In2SbN (Pna21) | r2SCAN meta-GGA | shear modulus: 34 GPa | Young's modulus of elasticity: 88 GPa